Calculated properties

We ran PBEsol, with HSE06's band energies on trigonal gallium selenide GaSe in P-3m1, #164 (carriers: electrons) and found that its electron mobility μe along the most favorable axis, from full electron–phonon matrix elements is 950 cm² V⁻¹ s⁻¹, its μe ⊥ c is 920 cm² V⁻¹ s⁻¹, its μe ∥ c in a uniaxial crystal is 950 cm² V⁻¹ s⁻¹, its product of the electron mobility and the 3/2 power of the relative DOS effective mass is 53 cm² V⁻¹ s⁻¹, its electron momentum relaxation time is 82 fs and its absolute value of the Seebeck coefficient S at n = 10¹⁸ cm⁻³ (n-type, same model) is 220 uV/K.

We ran PBEsol, with HSE06's band energies on rock-salt ClTl (carriers: electrons) and found that its electron mobility μe along the most favorable axis, from full electron–phonon matrix elements is 41 cm² V⁻¹ s⁻¹, its product of the electron mobility and the 3/2 power of the relative DOS effective mass is 33 cm² V⁻¹ s⁻¹, its electron momentum relaxation time is 8 fs, its absolute value of the Seebeck coefficient S at n = 10¹⁸ cm⁻³ (n-type, same model) is 450 uV/K, its acoustic-phonon scattering share of the inverse electron mobility 1/μe is 5 % and its DOS effective mass m*d of electrons with HSE06 band energies is 0.87 m₀.

We ran PBEsol, with HSE06's band energies on 2H-LiNbS₂ (carriers: electrons) and found that its electron mobility μe along the most favorable axis, from full electron–phonon matrix elements is 170 cm² V⁻¹ s⁻¹, its ab-plane electron mobility μe for tetragonal, trigonal or hexagonal symmetry is 130 cm² V⁻¹ s⁻¹, its μe ∥ c in a uniaxial crystal is 170 cm² V⁻¹ s⁻¹, its n-type weighted mobility is 370 cm² V⁻¹ s⁻¹, its electron momentum relaxation time is 47 fs and its absolute value of the Seebeck coefficient S at n = 10¹⁸ cm⁻³ (n-type, same model) is 510 uV/K.

When rhombohedral potassium thallium fluoride K₃TlF₄ in R3m, #160 (carriers: electrons) is calculated with PBEsol, with HSE06's band energies, the electron mobility μe along the most favorable axis, from full electron–phonon matrix elements is 2 cm² V⁻¹ s⁻¹, the ab-plane electron mobility μe for tetragonal, trigonal or hexagonal symmetry is 2 cm² V⁻¹ s⁻¹, the μe ∥ c in a uniaxial crystal is 2 cm² V⁻¹ s⁻¹, the product of the electron mobility and the 3/2 power of the relative DOS effective mass is 8 cm² V⁻¹ s⁻¹, the electron momentum relaxation time is 3 fs and the acoustic-phonon scattering share of the inverse electron mobility 1/μe is 0.0 %.

We ran PBEsol, with HSE06's band energies on cubic cesium potassium antimonide Cs₂KSb in F-43m, #216 (carriers: electrons) and found that its electron mobility μe along the most favorable axis, from full electron–phonon matrix elements is 180 cm² V⁻¹ s⁻¹, its product of the electron mobility and the 3/2 power of the relative DOS effective mass is 14 cm² V⁻¹ s⁻¹, its electron momentum relaxation time is 20 fs, its absolute value of the Seebeck coefficient S at n = 10¹⁸ cm⁻³ (n-type, same model) is 290 uV/K, its acoustic-phonon resistivity share ρac/ρ for electrons (nearest 5%) is 5 % and its DOS effective mass m*d of electrons with HSE06 band energies is 0.18 m₀.

We ran PBEsol, with HSE06's band energies on chalcopyrite BCuS₂ (carriers: electrons) and found that its electron mobility μe along the most favorable axis, from full electron–phonon matrix elements is 940 cm² V⁻¹ s⁻¹, its ab-plane electron mobility μe for tetragonal, trigonal or hexagonal symmetry is 940 cm² V⁻¹ s⁻¹, its μn (∥ c) is 530 cm² V⁻¹ s⁻¹, its product of the electron mobility and the 3/2 power of the relative DOS effective mass is 230 cm² V⁻¹ s⁻¹, its electron momentum relaxation time is 200 fs and its absolute value of the Seebeck coefficient S at n = 10¹⁸ cm⁻³ (n-type, same model) is 340 uV/K.

We ran PBEsol, with HSE06's band energies on rhombohedral rubidium samarium selenide RbSmSe₂ in R-3m, #166 (carriers: both) and found that its electron mobility μe along the most favorable axis, from full electron–phonon matrix elements is 40 cm² V⁻¹ s⁻¹, its ab-plane electron mobility μe for tetragonal, trigonal or hexagonal symmetry is 40 cm² V⁻¹ s⁻¹, its μe ∥ c in a uniaxial crystal is 31 cm² V⁻¹ s⁻¹, its product of the electron mobility and the 3/2 power of the relative DOS effective mass is 54 cm² V⁻¹ s⁻¹, its electron momentum relaxation time is 11 fs and its absolute value of the Seebeck coefficient S at n = 10¹⁸ cm⁻³ (n-type, same model) is 500 uV/K.

When rhombohedral rubidium thallium oxide RbTlO₂ in R-3m, #166 (carriers: electrons) is calculated with PBEsol, with HSE06's band energies, the electron mobility μe along the most favorable axis, from full electron–phonon matrix elements is 210 cm² V⁻¹ s⁻¹, the ab-plane electron mobility μe for tetragonal, trigonal or hexagonal symmetry is 210 cm² V⁻¹ s⁻¹, the μn (∥ c) is 130 cm² V⁻¹ s⁻¹, the product of the electron mobility and the 3/2 power of the relative DOS effective mass is 31 cm² V⁻¹ s⁻¹, the electron momentum relaxation time is 33 fs and the absolute value of the Seebeck coefficient S at n = 10¹⁸ cm⁻³ (n-type, same model) is 290 uV/K.

We ran PBEsol, with HSE06's band energies on CsInO2 in R-3m (carriers: electrons) and found that its electron mobility μe along the most favorable axis, from full electron–phonon matrix elements is 150 cm² V⁻¹ s⁻¹, its ab-plane electron mobility μe for tetragonal, trigonal or hexagonal symmetry is 150 cm² V⁻¹ s⁻¹, its μe ∥ c in a uniaxial crystal is 110 cm² V⁻¹ s⁻¹, its product of the electron mobility and the 3/2 power of the relative DOS effective mass is 22 cm² V⁻¹ s⁻¹, its electron momentum relaxation time is 24 fs and its absolute value of the Seebeck coefficient S at n = 10¹⁸ cm⁻³ (n-type, same model) is 290 uV/K.

We ran PBEsol, with HSE06's band energies on NaTaSe2 in P63/mmc (carriers: electrons) and found that its electron mobility μe along the most favorable axis, from full electron–phonon matrix elements is 220 cm² V⁻¹ s⁻¹, its ab-plane electron mobility μe for tetragonal, trigonal or hexagonal symmetry is 130 cm² V⁻¹ s⁻¹, its μe ∥ c in a uniaxial crystal is 220 cm² V⁻¹ s⁻¹, its n-type weighted mobility is 370 cm² V⁻¹ s⁻¹, its electron momentum relaxation time is 47 fs and its absolute value of the Seebeck coefficient S at n = 10¹⁸ cm⁻³ (n-type, same model) is 510 uV/K.